DFT results

We ran PBEsol on Be<sub>2</sub>LiNaSb<sub>2</sub> (P-3m1) and found that its density is 4.153 g/cm³, its mean distance to the nearest neighbour is 2.629 Å, its lattice constant a is 4.133 Å and its mean distance from the Sb site to its 3 nearest neighbours is 2.478 Å.
When ZnHg<sub>2</sub>BeS<sub>4</sub> (P3m1) is calculated with r2SCAN, the density is 5.911 g/cm³, the mean distance to the nearest neighbour is 2.310 Å, the lattice constant a is 3.856 Å, the lattice constant c is 13.18 Å and the mean distance from the Be site to its 4 nearest neighbours is 2.252 Å.
When In<sub>3</sub>BaSb (I4mm) is calculated with PBEsol, the density is 6.504 g/cm³, the mean distance to the nearest neighbour is 3.072 Å and the mean distance from Sb to its 5 nearest neighbours is 3.107 Å.
We ran HSE06 on Mg<sub>5</sub>SrTe<sub>6</sub> (C2/m) and found that its density is 4.824 g/cm³, its mean distance to the nearest neighbour is 2.926 Å, its lattice constant a is 7.433 Å, its lattice constant b is 12.90 Å, its lattice constant c is 7.423 Å and its β of the conventional cell is 109.4 °.
We ran r2SCAN on CdAl4Sb4Se (R3m) and found that its density is 4.455 g/cm³, its mean distance to the nearest neighbour is 2.623 Å, its lattice constant a is 4.362 Å, its lattice constant c is 53.36 Å and its mean distance from the Al site to its 4 nearest neighbours is 2.655 Å.
We ran r2SCAN on CuZnLaCa (P3m1) and found that its density is 4.872 g/cm³, its mean distance to the nearest neighbour is 2.721 Å, its lattice constant a is 5.115 Å, its lattice constant c is 4.632 Å and its mean distance from the Zn site to its 2 nearest neighbours is 2.316 Å.
When TaIr5 (C2/m) is calculated with r2SCAN, the density is 21.52 g/cm³, the mean distance to the nearest neighbour is 2.729 Å, the lattice constant a is 8.715 Å, the lattice constant b is 3.887 Å, the lattice constant c is 5.484 Å and the β of the conventional cell is 108.4 °.
We ran PBEsol on GaIn<sub>2</sub> (C2/m) and found that its density is 7.191 g/cm³, its mean distance to the nearest neighbour is 2.957 Å, its lattice constant a is 10.67 Å, its lattice constant b is 4.309 Å, its lattice constant c is 6.716 Å and its β of the conventional cell is 116.4 °.
We ran r2SCAN on CdPb3S4 (Pm-3m) and found that its density is 7.115 g/cm³, its mean distance to the nearest neighbour is 2.930 Å, its lattice constant a is 5.860 Å, its mean distance from Pb to its 6 nearest neighbours is 2.930 Å and its mean distance from Cd to its 6 nearest neighbours is 2.930 Å.
We ran r2SCAN on Al<sub>3</sub>Co<sub>5</sub> (Im-3m) and found that its density is 6.827 g/cm³, its mean distance to the nearest neighbour is 2.457 Å, its lattice constant a is 5.675 Å and its mean distance from the Co site to its 8 nearest neighbours is 2.457 Å.
When PbGe<sub>2</sub>Te<sub>3</sub> (Cm) is calculated with PBEsol, the density is 7.070 g/cm³, the mean distance to the nearest neighbour is 2.865 Å, the lattice constant a is 7.514 Å, the lattice constant b is 12.96 Å, the lattice constant c is 4.290 Å and the β of the conventional cell is 124.3 °.
We ran r2SCAN on HgK<sub>2</sub>Br<sub>3</sub>Cl (Cm) and found that its density is 3.988 g/cm³, its mean distance to the nearest neighbour is 2.870 Å and its β of the conventional cell is 120.7 °.